First-principles data

Calculations on tetragonal SrAu4Sb4 (I4/m) with DFT (r2SCAN) yield a ρ of 9.052 g cm⁻³, a nearest-neighbor distance averaged over all atoms of 2.737 Å, an a of 9.665 Å, a lattice parameter c of 5.351 Å and an average nearest-neighbor distance at the 4-coordinate Sb site of 2.745 Å.
Calculations on hexagonal Ca4Nb2O9 (P63/m) with hybrid DFT (HSE06) yield a ρ of 3.897 g cm⁻³, a nearest-neighbor distance averaged over all atoms of 2.044 Å, an a of 5.654 Å, a lattice parameter c of 15.09 Å and a first-shell ⟨d⟩ at the Ca site of 2.567 Å.
With DFT (r2SCAN), we obtain for tetragonal Hf8NiAu3 (P4/mmm) a ρ of 14.72 g cm⁻³, a nearest-neighbor distance averaged over all atoms of 2.909 Å, an a of 3.207 Å, a lattice parameter c of 22.79 Å and an average nearest-neighbor distance at the 12-coordinate Au site of 3.041 Å.
With DFT (r2SCAN), we obtain for Sr2Ni4Mg3Zn3 (P2/m) a ρ of 5.141 g cm⁻³, a nearest-neighbor distance averaged over all atoms of 2.608 Å, an a of 5.583 Å, a b-axis lattice constant of 7.920 Å, a lattice parameter c of 5.647 Å and a lattice angle β of the conventional cell of 118.6 °.
With DFT-PBEsol, we obtain for monoclinic Ta2WO8 (Cm) a ρ of 7.273 g cm⁻³, a nearest-neighbor distance averaged over all atoms of 1.885 Å, an a of 21.00 Å, a b-axis lattice constant of 3.830 Å, a lattice parameter c of 3.825 Å and a lattice angle β of the conventional cell of 90.01 °.
With DFT (r2SCAN), we obtain for rhombohedral In3Al4AsP6 (R3m) a ρ of 3.680 g cm⁻³, a nearest-neighbor distance averaged over all atoms of 2.428 Å, an a of 4.014 Å, a lattice parameter c of 69.19 Å and an average nearest-neighbor distance at the 4-coordinate P site of 2.447 Å.
With HSE06+D3, we obtain for cubic CS2 (Pa-3) a ρ of 1.372 g cm⁻³, a nearest-neighbor distance averaged over all atoms of 1.542 Å, an a of 7.169 Å and a first-shell ⟨d⟩ at the S site of 1.542 Å. Experiment gives CS2 (phase not stated) a density of 1.5539 g/cm³ (157.5 K).
Calculations on triclinic Li4H16PN3C4O12 (P1) with HSE06+D3 yield a ρ of 1.681 g cm⁻³, a nearest-neighbor distance averaged over all atoms of 1.239 Å, an a of 4.343 Å, a b-axis lattice constant of 8.785 Å, a lattice parameter c of 9.299 Å and an average nearest-neighbor distance at the 4-coordinate N site of 1.400 Å.